First-principles data

compound  symmetry  case  functional  cell parameter a [angstrom]  length of lattice vector b [angstrom]  cell length c [angstrom]  crystal density [g/cc]  mean nearest-neighbour distance [angstrom]  shortest bond length from B to its first coordination sphere [angstrom]  experiment
BN  Fmm2  +3% biaxial strain in the (010) plane  rev-vdW-DF2  2.589  6.584  4.477  2.160  1.493  1.493  unstrained BN (cubic, F-43m): density = 3.5 g/cm³ (298 K)